Simulation summary

According to SCAN0, delafossite silver indium oxide [R3̄m, #166] has a calculated width of the largest electronic gap close to EF of 2.594 eV and a calculated highest occupied to lowest unoccupied eigenvalue gap of 2.594 eV. In experiments on it, the band gap is 1.92 eV (α, delafossite).
At the r2SCANh level, Ba₄PtO₆ [R3̄c, #167] shows a calculated width of the largest electronic gap close to EF of 3.071 eV and a calculated highest occupied to lowest unoccupied eigenvalue gap of 3.071 eV.